Within r2SCAN+rVV10, the reaction Si-O + H2O → Si-OH + H-O of one molecule with one Si-O bond in OSG (SiCOH) with two methyl groups per three Si atoms (modeled as Si₂₇C₁₈O₄₅H₅₄) (in the product structure for one 1.63 Å bond of the attacked SiO4 unit, selected for low transition-state energy, the leaving O bridging 2 Si at an angle of 126°) (remark: the glass is a bond-switching model) is found to have a distance of the departing oxygen atom from the attacked silicon atom of 3.41 Å, a separation between the Si under attack and the incoming molecule's O of 1.62 Å, a r(O_mol···H_transferred) of 3.50 Å and a r(leaving O···transferred H) of 0.97 Å.